Computed values

## 3C-SiC (space group F-43m), Te on C's site, charge +1, 1 unpaired electron
PBEsol (partly with r2SCAN force constants) + T-matrix results
remark: not checked against measurements; the defect's scattering is probably a little low; a charged defect's resonance can depend on the cell's size; leaves out scattering by the defect's spin or reorientation
ν_res, lowest resonant scattering frequency of phonons, sharp or broad, from phase shifts: 3.8 THz